Calculated properties

## the reaction MoCl4(g) + 4 BH3(g) → Mo(s) + 4 BH2Cl(g) + 2 H2(g)
CCSD(T) with measured sublimation enthalpies results
ΔH_r at 298 K: -4.17 eV

## reaction Ru(PhEt)(chd)(g) + 14 O2(g) → Ru(s) + 14 CO2(g) + 9 H2(g), PhEt: ethylbenzene, chd: 1,3-cyclohexadiene
ωB97M-V with measured sublimation enthalpies results
remark: this method missed its lab check
ΔH_r at 298 K: -57.96 eV